## PdSi2 [Cmce], (100) surface, ending in 2 Si over Pd
DFT (r2SCAN) results
workfunction: 4.8 eV

## Hf₃TiSb₂ [Immm], (011) slab, terminated by a half layer of Sb, with Ti beneath
DFT (r2SCAN) results
workfunction: 4.0 eV

## Ba₆Pd₂Ag [P3̄1m], (101̄1) slab, Ba-terminated, with Ba and Pd beneath
DFT (r2SCAN) results
workfunction: 2.3 eV

## PbTaS₂ [P6₃/mmc], (0001) slab, Pb-terminated, with S beneath
DFT (r2SCAN) results
workfunction: 2.9 eV

## In₂Se₂S [I4₁md], (101) slab, terminated by a half layer of In, with S beneath
r2SCAN+rVV10 results
workfunction: 5.4 eV

## Sr₆Zn₂N [P2₁/c], (001) slab, terminated by a half layer of Sr, with 2 Sr beneath
DFT (r2SCAN) results
workfunction: 2.7 eV

## Sb₁₇S₂₇ [P1], (001) slab, terminated by S (out of 3 S), with Sb beneath
r2SCAN+rVV10 results
workfunction: 4.8 eV

## Sr₂PdZn₃Ga₄ [P4̄m2], (001) slab, Zn-terminated, with 2 Ga beneath
DFT (r2SCAN) results
workfunction: 4.0 eV

## ErCuIn [P6̄2m], (112̄1) slab, terminated by 2 Cu, with 2 Er beneath
DFT (r2SCAN) results
workfunction: 3.6 eV

## ZnRuO4 [P2/c], (001) surface, ending in O over O
DFT (r2SCAN) results
workfunction: 6.4 eV

## NdAu₂Ge₂ [I4/mmm], (101) slab, Au-terminated, with Ge beneath
DFT (r2SCAN) results
workfunction: 4.7 eV

## LuCu₂Si₂ [I4/mmm], (001) slab, terminated by 2 Cu, with Si beneath
DFT (r2SCAN) results
workfunction: 4.2 eV

## YBi₁₂O₂₀ [I23], (111) slab, terminated by 3 O, with 3 Bi, 3 O and 3 O beneath
DFT (r2SCAN) results
workfunction: 5.4 eV

## Sc₂ZrZnN [P4/mmm], (001) slab, ZrZn-terminated, with Sc₂N beneath
DFT (r2SCAN) results
workfunction: 3.4 eV

## Nb₆InSb [Pm3̄], (100) slab, terminated by a half layer of Nb₂Sb, with Nb beneath
DFT (r2SCAN) results
workfunction: 4.0 eV

## Sc₆N₅ [C2/m], (131) slab, Sc₆N₅-terminated, with Sc₆N₅ beneath
DFT (r2SCAN) results
workfunction: 2.5 eV

## CuMn2O4 [I41/amd], (110) surface, ending in Cu over 2 O
DFT (r2SCAN) results
workfunction: 4.8 eV

## PbPt₂O₄ [P1̄], (001) slab, Pb-terminated, with O beneath
DFT (r2SCAN) results
workfunction: 5.4 eV

## Zr₅NiSb₃ [P6₃/mcm], (0001) slab, terminated by a half layer of Zr₂Ni, with Zr₃Sb₃ beneath
DFT (r2SCAN) results
workfunction: 3.3 eV

## Zr₅MnSb₃ [P6̄2m], (0001) slab, terminated by 2 Zr, with Mn beneath
DFT (r2SCAN) results
workfunction: 3.2 eV

## CoBi₃ [P2₁/c], (001) slab, Bi-terminated, with Bi and CoBi beneath
r2SCAN+rVV10 results
workfunction: 3.9 eV

## Sc₃GaN [Pm3̄m], (100) slab, ScGa-terminated, with Sc₂N beneath
DFT (r2SCAN) results
workfunction: 3.3 eV

## FeCo₅Al₆ [Cmmm], (010) slab, Co₂Al₂-terminated, with FeCoAl₂ beneath
DFT (r2SCAN) results
workfunction: 5.0 eV

## barium monogermanide (BaGe) [Cmcm], (001) slab, terminated by a half layer of BaGe, with BaGe beneath
DFT (r2SCAN) results
workfunction: 2.5 eV

## Sc₂Te [Pnma], (001) slab, terminated by Te (out of ScTe), with Sc (out of ScTe), Sc, Sc, Sc, Te, Sc, Te, 2 Sc, Te, Sc, Te, Sc, Sc, Sc, ScTe, ScTe and Sc beneath
DFT (r2SCAN) results
workfunction: 3.2 eV

## Ca₂MnGaO₅ [Ima2], (110) slab, CaO-terminated, with 2 O beneath
DFT (r2SCAN) results
workfunction: 4.6 eV

## Ti₃Rh₂In₃ [P6̄2m], (101̄0) slab, terminated by a half layer of TiIn, with In beneath
DFT (r2SCAN) results
workfunction: 4.3 eV

## Nb₃GaC [Cmcm], (001) slab, NbGa-terminated, with Nb beneath
DFT (r2SCAN) results
workfunction: 4.3 eV

## Sr2Ru7O18 [P-1], (001) surface, ending in O over Sr
DFT (r2SCAN) results
workfunction: 4.9 eV

## Ba₂YCu₂CoO₇ [Pmmm], (011) slab, terminated by a half layer of Ba, with CuO beneath
DFT (r2SCAN) results
workfunction: 3.5 eV

## EuSn [Cmcm], (001) slab, terminated by a half layer of EuSn, with EuSn beneath
DFT (r2SCAN) results
workfunction: 3.3 eV

## CrNiAs₂ [Pnnm], (010) slab, terminated by 2 As, with Cr₂Ni₂, 2 As, 2 As and Cr₂Ni beneath
DFT (r2SCAN) results
workfunction: 5.0 eV